| compound | symmetry | system | functional | index of refraction n(λ → ∞) at the independent-particle level with spin-orbit effects | Δn(ω→0) (IPA+SOC) |
|---|---|---|---|---|---|
| Mg<sub>3</sub>Nb<sub>6</sub>O<sub>11</sub> | P-3m1 | gap: G0W0, wavelength: 589, thickness: 500 | r²SCAN with spin-orbit coupling, by independent particles and with the shift to G0W0's gap, at long wavelengths | 2.81 | 0.189 |
| Pb<sub>7</sub>ZnTi<sub>8</sub>O<sub>24</sub> | Pm-3m | gap: HSE06, wavelength: 589, thickness: 500 | r²SCAN with spin-orbit coupling, by independent particles and with the shift to HSE06's gap, at long wavelengths | 2.65 | 0.000 |
| Ba<sub>3</sub>SiO<sub>5</sub> | I4/mcm | gap: HSE06, wavelength: 589, thickness: 500 | r²SCAN with spin-orbit coupling, by independent particles and with the shift to HSE06's gap, at long wavelengths | 1.84 | 0.009 |
| Cd7Zn8SnTe12Se4 | P1 | gap: HSE06, wavelength: 589, thickness: 500 | r²SCAN with spin-orbit coupling, by independent particles and with the shift to HSE06's gap, at long wavelengths | 2.76 | 0.068 |
| KCuTe | P6<sub>3</sub>/mmc | gap: HSE06, wavelength: 589, thickness: 500 | r²SCAN with spin-orbit coupling, by independent particles and with the shift to HSE06's gap, at long wavelengths | 2.48 | 0.551 |
| HgCd<sub>2</sub>Se<sub>2</sub>S | Imm2 | gap: HSE06, wavelength: 589, thickness: 500 | r²SCAN with spin-orbit coupling, by independent particles and with the shift to HSE06's gap, at long wavelengths | 2.64 | 0.005 |